Computed values

SnSe (tin selenide), ultrathin sheet, ε_biax = +4.8% in plane by DFT (PBEsol) => electron affinity 3.73 eV
SnSe2 (tin diselenide), ultrathin sheet, +1.2% in-plane uniaxial strain perpendicular to the shortest lattice vector by WC => electron affinity 5.30 eV
BiSbSe3, ultrathin sheet, ε_biax = +4.8% in plane by DFT (PBEsol) => electron affinity 5.68 eV
GeBi2Te4, ultrathin sheet, ε_biax = +3% in plane by DFT (PBE) => electron affinity 4.57 eV
Sb2Se2Te, ultrathin sheet, ε_biax = +0.8% in plane by PBE+D3(BJ) (remark: doubtful) => electron affinity 4.69 eV
AlCl3, sheet, +1% biaxial strain in its plane by HSE06@PBE => electron affinity 1.84 eV
GeTe (germanium telluride), ultrathin sheet by DFT (PBE) => electron affinity 3.38 eV
SnSb2Te4, sheet by DFT (PBEsol) => electron affinity 4.30 eV
VBr3 (vanadium(III) bromide), ultrathin sheet, ε_biax = +1% in plane by LAK => electron affinity 5.74 eV
GeSe (germanium selenide), ultrathin sheet by DFT-LDA => electron affinity 3.62 eV
GeSb2S4, ultrathin sheet by rev-vdW-DF2 (remark: doubtful) => electron affinity 5.14 eV
ScSbSeTe2, ultrathin sheet by HSEsol (remark: doubtful) => electron affinity 4.59 eV
ordered W0.5Mo0.5Se2, ultrathin sheet, ε_biax = +1% in plane by DFT (PBEsol) => electron affinity 3.81 eV
ordered Mo0.25W0.75Se1.5Te0.5, ultrathin sheet by r2SCAN meta-GGA (remark: doubtful) => electron affinity 3.42 eV
ZrS2, sheet, +1% uniaxial strain along a shortest lattice vector by DFT (PBE) => electron affinity 5.25 eV
WTe2 (tungsten ditelluride), ultrathin sheet, ε_biax = -1.5% in plane by DFT (PBE) => electron affinity 3.41 eV
ordered HfPtSe1.5S2.5, ultrathin sheet, ε_biax = +1.5% in plane by DFT (PBEsol) => electron affinity 4.75 eV
BAs (boron arsenide), ultrathin sheet by DFT (PBEsol) => electron affinity 4.22 eV
PbO (lead(II) oxide), ultrathin sheet, uniaxial strain of +2% parallel to the shortest primitive vector by r2SCAN meta-GGA => electron affinity 1.89 eV
Ga2SeS, sheet by r2SCAN meta-GGA (remark: doubtful) => electron affinity 3.61 eV
WMoTe4, sheet, +1.5% uniaxial strain in its plane, at right angles to a shortest lattice vector by HSE06@PBE => electron affinity 3.27 eV
In6TeS5, ultrathin sheet, uniaxial strain of -0.75% parallel to the shortest primitive vector by DFT (PBE) (remark: doubtful) => electron affinity 4.35 eV
MoS3 (molybdenum trisulfide), ultrathin sheet, ε_biax = +0.5% in plane by HSE06 hybrid DFT => electron affinity 5.56 eV
In2TeSe, sheet by PW91 (remark: doubtful) => electron affinity 4.35 eV
MgAl2H8, sheet, +1.5% biaxial strain in its plane by HSE06 hybrid DFT => electron affinity 2.83 eV
CdBr2 (cadmium bromide), ultrathin sheet by PBE+D3(BJ) => electron affinity 3.94 eV
PtTe2, sheet by DFT (PBEsol) => electron affinity 4.06 eV
Sb2Se3 (antimony selenide), ultrathin sheet, uniaxial strain of +2% parallel to the shortest primitive vector by DFT (PBEsol) => electron affinity 4.63 eV
CdPb5O6 (cadmium lead oxide), ultrathin sheet, lattice fixed to that of CdSn5O6 by DFT (PBE) (remark: doubtful) => electron affinity 2.61 eV
PtZr2S3Se3, ultrathin sheet by r2SCAN meta-GGA => electron affinity 4.91 eV
CuTe2Cl, ultrathin sheet, ε_biax = +2.4% in plane by r2SCAN meta-GGA => electron affinity 4.16 eV
BiSbTe3, sheet, +1% biaxial strain in its plane by PBEsol+D3(BJ) => electron affinity 4.33 eV